First-principles data

Formula	Space group	Case	Method	Paramagnet's largest lasting local moment along one axis by DMFT [μB]	Largest instantaneous local moment along one axis by DMFT [μB]
trigonal Co2Ni6Cu2H5	P-3m1, trigonal	double counting: fixed, bands: r2scan, kelvin: 600	r2SCAN+DMFT at 600 K with a fixed double counting, paramagnetic	0.89	1.63
tetragonal CuBeO2	P42/mmc, tetragonal	double counting: following, bands: r2scan, kelvin: 600	r2SCAN+DMFT at 600 K, paramagnetic	0.84	0.94
monoclinic NaBeNi4Al6O18	P21/m, monoclinic	double counting: following, kelvin: 600	r2SCAN+DMFT at 600 K, paramagnetic	2.76	2.80
triclinic NbP2Se6	P1, triclinic	double counting: fixed, bands: r2scan, kelvin: 600	r2SCAN+DMFT at 600 K with a fixed double counting, paramagnetic	0.88	1.72